Mo3 S2 Te6 W1 (space group Cm, No. 8), Mo_Te⁰ (site 2 of 6), 24-atom supercell
functional: r2SCANh
calculated HOMO-LUMO gap: 0.061 eV

S1 Se1 Sn2 (space group Pmc2₁, No. 26), sheet, 2 layers thick
functional: GLLB-SC
calculated bandgap: 1.57 eV